Computed values

When SrYPt₂ (Amm2, no. 38) is calculated with PET-MAD-S 1.6 (machine-learned potential), the arithmetic mean of the Voigt and Reuss shear moduli is 28.65 GPa, the Hill-averaged Young's modulus is 75.20 GPa, the Hill-averaged Poisson ratio is 0.313, the longitudinal acoustic velocity (polycrystalline average) is 3.276 km s⁻¹, the shear sound speed (polycrystalline) is 1.711 km s⁻¹ and the Debye temperature from elastic constants is 197.4 K.
We ran AM05 on MnAgZnIn (P4mm, no. 99) (-1.5% strain applied along the [110] axis) (remark: doubtful) and found that its spin polarisation near the Fermi level is -18.27 % and its strain-induced change in total energy is 0.919 meV/atom.